formula  system  functional  remark  result
atomic O adsorbed on bare anatase TiO2(101)  coverage 0.86 per nm²  r²SCAN+rVV10  -  shortest bond from adsorbate O to surface Ti 2.01 Å; shortest bond from adsorbate O to surface O 1.44 Å
COOH adsorbed on N/Ti-terminated TiN(100)  -  rev-vdW-DF2  -  shortest bond from adsorbate O to surface Ti 2.18 Å; shortest bond from adsorbate C to surface Ti 2.27 Å; longest O-C bond length within the adsorbate 1.35 Å; O-H bond length within the adsorbate 0.99 Å
atomic O adsorbed on bare tetragonal SrTiO3(001), TiO2-ended  coverage 0.83 per nm²  r²SCAN+rVV10  the real surface's reconstruction is left out  shortest bond from adsorbate O to surface Ti 1.89 Å; shortest bond from adsorbate O to surface O 1.45 Å
CF3COOH adsorbed on the clean C54 TiSi2(001) surface  coverage 0.64 per nm², intact  r²SCAN+rVV10  the thin slab distorts; the surface is metastable, as it has a lower form  shortest bond from adsorbate O to surface Ti 2.19 Å; shortest bond from adsorbate C to surface Si 2.00 Å; shortest bond from adsorbate O to surface Si 1.84 Å; largest change in C-O bond length on adsorption 0.210 Å; largest change in C-C bond length on adsorption -0.020 Å; largest change in C-F bond length on adsorption 0.014 Å
OH adsorbate on the clean (0001) surface of titanium  coverage 0.84 per nm², intact  RPBE  the slab's magnetism is unchecked; at best metastable, as a reacted form is lower in r2SCAN+rVV10  shortest bond from adsorbate O to surface Ti 2.13 Å